Computed values

r2SCANh run on Ag2(BF4)F2 (space group Pm) finished: enthalpy of formation = -2.1 eV atom⁻¹
r2SCAN+U run on BaYNiO4 (space group P2_12_12_1) finished: enthalpy of formation = -2.6 eV atom⁻¹
r2SCAN run on NbFe4Al8 (space group I4/mmm) finished: enthalpy of formation = -0.3 eV atom⁻¹
r2SCAN+rVV10 run on Ni9Cu3Ge10Si2 (space group Pm) finished: enthalpy of formation = -0.2 eV atom⁻¹
r2SCAN+rVV10 run on MgFe3Cu2Al4 (space group P4/mmm) finished: enthalpy of formation = -0.2 eV atom⁻¹
r2SCAN run on ZnOs2O6 (space group P4_2/mnm) finished: enthalpy of formation = -1.2 eV atom⁻¹
r2SCAN run on Fe2AgGe (space group P3) finished: enthalpy of formation = 0.0 eV atom⁻¹
r2SCAN run on Mg3Rh2H12 (space group R3m) finished: enthalpy of formation = -0.3 eV atom⁻¹
r2SCAN run on BaNi2P2 (space group I4/mmm) finished: enthalpy of formation = -0.9 eV atom⁻¹
r2SCAN run on V4Mn3Ga (space group Im-3m) finished: enthalpy of formation = -0.2 eV atom⁻¹
r2SCAN run on Ba2MoN2 (space group R-3) finished: enthalpy of formation = -0.7 eV atom⁻¹
r2SCAN run on GaMo3O6 (space group R-3) finished: enthalpy of formation = -1.9 eV atom⁻¹
r2SCAN run on CaNi4Si (space group Pnma), no spin finished: enthalpy of formation = -0.4 eV atom⁻¹
r2SCAN+U+rVV10 run on Sn2Sb2O6(C2O4) (space group C2/m) finished: enthalpy of formation = -1.5 eV atom⁻¹
r2SCAN+rVV10 run on IrS2 (space group Fd-3m) finished: enthalpy of formation = -0.3 eV atom⁻¹; vs expt.: IrS2 (Pnma): formation enthalpy -138 kJ/mol
r2SCAN+rVV10 run on Mo2Sb3P2 (space group Pmm2) finished: enthalpy of formation = -0.3 eV atom⁻¹
r2SCAN run on TaSbAs (space group C2/m) finished: enthalpy of formation = -0.3 eV atom⁻¹
PBEsol run on ScB (space group R-3m) finished: enthalpy of formation = -0.7 eV atom⁻¹
r2SCAN+rVV10 run on Ag2Bi3Te6 (space group R-3m), no spin finished: enthalpy of formation = -0.2 eV atom⁻¹
r2SCAN+U run on RhVOF4 (space group P-1) finished: enthalpy of formation = -2.4 eV atom⁻¹
r2SCAN+rVV10 run on CrRuO5 (space group Immm) finished: enthalpy of formation = -1.3 eV atom⁻¹
r2SCAN+U run on InVO3 (space group Pbcm) finished: enthalpy of formation = -1.9 eV atom⁻¹
r2SCAN run on 2H-YCuO2 finished: enthalpy of formation = -2.6 eV atom⁻¹
r2SCAN+U run on Ca2NiMoO6 (space group C2/m) finished: enthalpy of formation = -2.5 eV atom⁻¹
r2SCAN run on LaMgNiN3 (space group I4mm) finished: enthalpy of formation = -0.6 eV atom⁻¹
r2SCANh run on triplite LiFe(SO4)F finished: enthalpy of formation = -2.0 eV atom⁻¹
r2SCAN+U run on anatase-type ZrO2 (space group I41/amd) finished: enthalpy of formation = -3.8 eV atom⁻¹; vs expt.: ZrO2 (phase not stated): formation enthalpy -1098.2 kJ/mol, or -3.794 eV/atom
r2SCAN+rVV10 run on Ge2S4F (space group C222_1) finished: enthalpy of formation = -0.7 eV atom⁻¹
r2SCAN+rVV10 run on YWSbO7 (space group P2_1/c) finished: enthalpy of formation = -2.5 eV atom⁻¹
r2SCAN run on CaAg4MgO4 (space group P-1) finished: enthalpy of formation = -1.2 eV atom⁻¹
r2SCAN run on Cs3Au3Sn2 (space group R-3m) finished: enthalpy of formation = -0.4 eV atom⁻¹
r2SCAN run on V5Fe10Ga4Si (space group I4/m) finished: enthalpy of formation = -0.2 eV atom⁻¹